DFT results

ordered Hf0.5Zr0.5O2 (Pc), N-Ti pair (NO–TiHf), polar orthorhombic phase, Hf and Zr in alternate (001) planes, charge 0, spin 1/2, on the O site with 2 Hf and 1 Zr at a mean 2.11 Å, about C1 symmetry, nucleus: Hf with 6 O at 2.03 to 2.27 Å and 1 N at 2.26 Å, 2.26 Å from the atom with the most spin by HSE06 (remark: hardly checked against measurements for such a metal; this charge is never the stable one; the isotropic part lacks core polarization) => A_iso(¹⁷⁷Hf) -15.2 MHz, dipolar ¹⁷⁷Hf hyperfine coupling constant T (A∥ = a_iso + 2T) -0.50 MHz